crystal  symmetry  functional  volume [Å³/atom]
C3Si  C2  GFN1-xTB (tight binding)  8.0